Simulation summary

| formula | space group | system | functional | remark | computed widest band gap in the vicinity of the Fermi level [eV] | computed energy separation between the highest filled and lowest empty states [eV] | measured |
|---|---|---|---|---|---|---|---|
| ScIn₂N₃ | Immm | point defect Sc_In×, 30-atom cell | HSE | - | 2.147 | 2.147 | - |
| Ga2TeS | - | neutral S-on-Te antisite in a sheet, 32-atom cell | HISS | - | 2.411 | 2.411 | - |
| AgZn₂InS₄ | I-42m | point defect Sb_Zn, 1 in 10 | GW (G0W0 from r2SCAN) | - | 1.104 | 0.897 | undoped Ag0.5In0.5ZnS2 (alloy): optical gap = 1.95 eV (solid solution of ZnS and AgInS2) |
| CsAlC₂O₆ | R-3 | point defect Arᵢ×, 40-atom cell | HSE | - | 6.501 | 6.501 | - |
| CrF5 | Pbcm | - | optB88-vdW | - | 1.465 | 0.000 | - |
| SrHgAs2O7 | P-1 | - | r2SCAN+D4 | - | 2.136 | 2.136 | - |
| ordered Hf₀.₂₅Zr₀.₇₅S₁.₅Se₀.₅ | Cm | point defect Bi_Se (site 1 of 2), 12.5% Bi | r2SCAN+D3(BJ) | doubtful: the moment doesn't fit the electron count, so bands are partly filled on this k-mesh | 0.365 | 0.000 | - |
| SnPt₂S₄Se₂ | P3m1 | point defect Ge_Sn, 1 in 4 | HSE06+D3(BJ) | - | 0.806 | 0.806 | - |